H₂ adsorbed on the Al/Sc termination of Al₃Sc(111) by optB88-vdW//rev-vdW-DF2 (remark: the same calculation in rev-vdW-DF2 missed its lab check on binding energies) => G_ads (harmonic), 10 Pa, 200 °C 0.67 eV, G_ads (harmonic), 10 Pa, 300 °C 0.85 eV, G_ads (harmonic), 10 Pa, 400 °C 1.03 eV
conversion of [Ce(SO₄)₂(H₂O)₅] to [Ce(SO₄)₂(OH)(H₂O)₃]⁻ in water by H⁺ dissociation coupled with H₂O elimination, ligand, in any protonation state: sulfate by ωB97M-V/SMD//B3LYP-D4 with no outer waters and a literature proton hydration energy (remark: this method missed its lab check; the method's mean absolute error on like measurements is 4.1 log units) => negative base-10 logarithm of the acid dissociation constant at 25 °C -2.8, standard Gibbs free energy of reaction at 25 °C -16.2 kJ/mol
gas-phase ion-pair formation e⁻ + BMe2(NEtMe) → BMe(NEtMe)⁺ + CH3⁻ + e⁻ by CCSD(T)//ωB97X-D3(BJ) (remark: not checked against measurements) => 0 K thermochemical threshold energy 9.84 eV
clean Ru(0001), reaction Hf(NMe2)4 → Hf(NMe2)3* + NMe2* (Hf(NMe2)4 = tetrakis(dimethylamido)hafnium) at a full inhibitor layer of acetylacetone (enol) (bound by Hacac → C5H7O2* + ½ H2; 2.5 per nm²), 1.57 nm² cell by r2SCAN+rVV10 (remark: not checked against measurements; from a constrained structure, not a true saddle; the inhibitors move aside, over an unknown barrier) => apparent barrier (transition state vs. separated reactants) 0.62 eV, energy barrier with respect to the adsorbed state 1.60 eV, TS energy on the inhibited surface relative to that on the uninhibited surface, each at its best site 3.81 eV
gaseous SiMe3I, name: iodotrimethylsilane by ωB97M-V//ωB97X-D3(BJ) (remark: the ion is at best metastable) => contribution of iodine 5p atomic orbitals to the molecular orbital holding the excess electron in the dissociated anion 68 %, contribution of silicon 3p atomic orbitals to the molecular orbital holding the excess electron in the dissociated anion 22 %, contribution of carbon 2p atomic orbitals to the molecular orbital holding the excess electron in the dissociated anion 4 %, ⟨r²⟩^(1/2) of the extra electron's orbital in the dissociated anion 2.7 Å
a-InGaZnO₄ model prepared by cooling at 3 K/ps, O atom (bonded to 1 In, 1 Ga and 1 Zn at 1.91 to 2.13 Å), defect-free, quenched sample 2 by HSE06 on r2SCAN geometries (remark: such values missed their lab check; a learned potential made the glass; the sign means little, as η is near 1) => ¹⁷O QCC (C_Q) -2.96 MHz
Si₂N₂O with an amorphous structure, reaction Si-N + H2 → Si-H + H-N of one molecule with one Si-N bond, at one 1.69 Å bond picked as typical, with the attacked Si bonded to 1 O and 3 N, and the leaving N to 3 Si at angles of 90° and 156° to the bond, in the product by r2SCAN+rVV10 (remark: a learned potential made the glass; the attacked bond doesn't fully break) => distance between the attacked Si and the leaving N 1.83 Å, distance from the molecule-derived attacking H to the attacked Si site 1.51 Å, distance between the attacking H of the molecule and the transferred H 3.20 Å, interatomic distance between the departing N and the migrating H 1.02 Å
H loss from adsorbed Mo(NH₂)(CO) to give Mo(NH)(CO)* and H* on β-Mo₂N(001) with Mo/N termination by RPBE//rev-vdW-DF2 (remark: this method puts whole depositions too far uphill) => ΔE of reaction with adsorbates at infinite separation 0.27 eV
two-atom system of uncharged Cr and Mo in free space, lowest electronic state found, relative to the separate atoms by scalar-relativistic MP2 (remark: not checked against measurements; less sure, as one determinant describes the pair poorly) => V(r = 0.5 Å) 1664.3 eV, V(r = 1.6 Å) 0.495 eV
GaAl7N8 (Cm), interstitial Mo, an ordered alloy by DFT-HSE06 (remark: a lower state may be missing; the guest may have taken a host atom's site; less sure for a partly filled d or f shell; an unsure finite-size correction; the host's gap may be too narrow; this method missed its lab check) => (5+/3+) thermodynamic transition level above the valence band edge 0.58 eV, (5+/3+) thermodynamic transition level below the conduction band edge 4.65 eV
V_Ga + 2H complex near the amorphous HfO₂/amorphous InGa₃Zn₂O₈ interface, 3.0 Å into the amorphous InGa3Zn2O8 from interface 1 by HISS (remark: one site in one model; a metastable level in HSE06; the glass itself may hold the carrier; the passivant doesn't stay bonded at the defect; includes a wider rearrangement of the stack; an unsure charge correction; the same calculation in HSE06 missed its lab check) => trap energy E_T − E_V for the +1/0 transition, with respect to the a-InGa₃Zn₂O₈ valence band 3.04 eV
bare W(110), reaction [CH3O3S]* + MoCl5 → Cl* + [CH3O3S]MoCl4* at a full inhibitor layer of methanesulfonic acid (bound by MeSO3H → CH3SO3* + ½ H2; 6.1 per nm²), less one molecule per cell,, 1.48 nm² cell, gas at 10 Pa by transition-state theory on rev-vdW-DF2//r2SCAN+rVV10 (remark: not checked against measurements; the reference layer relaxed to a lower form; with estimated vibrations) => log10 of the first-order rate constant for reaction of the adsorbed species, in s⁻¹, at 400 °C -3.8
gas-phase dissociative ionization e⁻ + Si(vinyl)Cl3 → Si(vinyl)Cl2⁺ + Cl + 2 e⁻ by CCSD(T)//ωB97X-D3(BJ) (remark: not checked against measurements) => 0 K thermochemical threshold energy 11.86 eV
amorphous 1:4:1 indium-gallium-zinc oxide, O atom (bonded to 2 In and 2 Ga; 3.55 Å from the defect) at an O vacancy holding two H (charge +2; as one H on metal and a hydroxyl; the missing O was bonded to 3 Ga; nearest metals Ga at 1.8 Å, Ga at 2.4 Å, Ga at 2.8 Å, Ga at 2.9 Å and Ga at 3.1 Å) by DFT-r2SCAN (remark: not checked against measurements; a learned potential made the glass; without the cell's charged background, about 0.2 eV higher per unit of positive charge; with the core hole its sign may differ) => initial-state ΔBE(O 1s) vs. the O mean in the defect-free film 0.12 eV, O 1s binding energy shift in the initial-state approximation, relative to the same atom without the defect 0.25 eV
gas-phase dissociative ionization e⁻ + Mo(NtBu)2(NH2) → Mo(NtBu)2⁺ + NH2 + 2 e⁻ by PBE0-D3(BJ)//ωB97X-D3(BJ) (remark: not checked against measurements) => 0 K thermochemical threshold energy 10.12 eV
p(2×2) asymmetric-dimer reconstruction of clean Si(100), Cl atom (bonded to Ta; Cl-Ta 2.30 Å) of intact adsorbed TaCl5, coverage 0.85 per nm² by r2SCAN ΔSCF on r2SCAN+rVV10 geometries (remark: not checked against measurements; partly dissociated, with a bond stretched by over 18%; at best metastable, as a reacted form is lower) => initial-state part of the Cl 2p3/2 shift (relative to Cl bonded to Ta in gaseous TaCl5, 2.27 Å from its heavy neighbour) -0.05 eV
ferroelectric LiTaO₃ (R3c), substitutional S impurity at the O site (S_O) by r2SCAN with HSE06 band edges (remark: a further charge may be stable) => maximum stable charge state, q_max 4 e, lowest stable net charge 0.00 e
the gas-phase reaction InCl2I → InCl2 + I by PBE0-D3(BJ) (remark: not checked against measurements) => enthalpy of bond dissociation at 298 K 250.3 kJ/mol, reaction entropy ΔS_r (298 K, 1 bar) 130 J/(mol K)
non-crystalline TiO₂ with 4.1 surface OH groups per square nanometer, dicarbonyl(cyclopentadienyl)(ethyl)ruthenium adsorbed, 1.46 nm² cell by r2SCAN+rVV10 (remark: one patch of a glass that a learned potential made) => d(C_ads–H_surf), shortest 2.35 Å, sum of the Bader net atomic charges over the adsorbed molecule 0.02 e
an isolated pair of neutral C and Ir atoms, lowest electronic state found, relative to the separate atoms by scalar-relativistic LDA (remark: not checked against measurements) => V(r = 0.2 Å) 7281.0 eV, V(r = 0.25 Å) 4461.9 eV, V(r = 0.3 Å) 2913.3 eV, V(r = 0.35 Å) 1961.8 eV, V(r = 0.4 Å) 1356.0 eV, V(r = 0.45 Å) 963.4 eV
PF₃ adsorbed on the Al/Rh termination of RhAl(110) by r2SCAN+rVV10//rev-vdW-DF2 (remark: the same calculation in rev-vdW-DF2 missed its lab check) => adsorption energy ΔE_ads (exothermic negative) -2.14 eV, formation energy relative to HF(g), PH₃(g) and H₂(g) -3.54 eV
near-interface Si dangling bond with three O back-bonds at SiO₂/Si-strained Si₀.₇₅Ge₀.₂₅(001), 3.6 Å into the amorphous SiO2 from interface 2, total charge 0, reaction: Si• + H2 → Si-H + H by r2SCAN+rVV10 (remark: one path at one site in one model; the same calculation in HSE06 missed its lab check) => ΔE_IS vs. DB⁰ + H₂(g) -0.10 eV, E_TS − E(DB⁰) − E(H₂, gas) 0.37 eV, total-energy change from separated reactants to separated products 0.42 eV
Cl⁺ fragment ion production via e⁻ + FeCl₃ → FeCl₂ + Cl⁺ + 2e⁻ in the gas phase by r2SCAN-D4//ωB97X-D3(BJ) (remark: not checked against measurements) => 0 K thermochemical threshold energy 15.96 eV
Al_3 supported on non-terminated Ge(100) with a p(2×2) buckled-dimer structure, lowest form found, unreacted with the surface by DFT-PBEsol (remark: the same calculation in r2SCAN+rVV10 missed its lab check; may include a change of the surface itself) => cluster binding energy per atom vs. separated adatoms on the surface (positive = bound) 0.55 eV, ΔE for detaching one adatom to infinite separation on the surface 0.47 eV, ΔE per atom relative to bulk metal 0.26 eV, mean adsorption energy per atom relative to free atoms (positive = exothermic) 3.55 eV